Calculated properties

Within PBE0-1/3, P substituting for O (next to 3 Zr) in PbZrO3 [P21/c] (1 in 24) (remark: doubtful) is found to have a theoretical maximum bandgap in the neighbourhood of the Fermi energy of 2.595 eV.
Within WC, gallium replacing indium (Ga_In) (7-fold site) in In7Au2Sr3 [#12] (sublattice concentration 1/21) is found to have a near-Fermi-level density of states (DOS, window half-width ≈ 0.4 eV) of 0.412 states/eV per atom.
Within DFT-PBEsol, lutetium replacing titanium (Lu_Ti) in geikielite (TiMgO3) [#148] (sublattice concentration 1/8) is found to have a total magnetic moment per cell of 1 μB and a maximum site-projected spin moment of 0.103 μB.
Ni2PtIrZr4Ge8 [#8] was studied in MACE-MPA-0 (machine-learned potential), where its formation energy per atom equals -0.5 eV atom⁻¹.
SnW2TaS8 [#8] was studied in HSE06+D3(BJ), where its theoretical band gap equals 0.0 eV.
Pt3PdGe2 [#26] was studied in hybrid DFT (HSE06) (remark: doubtful: it includes the strain energy of another functional's geometry), where its formation energy per atom equals -0.6 eV atom⁻¹.
Within hybrid DFT (HSE06), a (0 1 0)-oriented SnIn2TeO8 surface [#65] (10.5 Å thick) (remark: doubtful: it includes the strain energy of another functional's geometry) is found to have a surface energy σ of 0.6 J/m^2.
Within optB88-vdW, gallium replacing silicon (Ga_Si) in Zn4Sc3Si2 [#157] (sublattice concentration 1/6) (remark: doubtful: it includes the strain energy of another functional's geometry) is found to have a substitutional energy of 0.0 eV.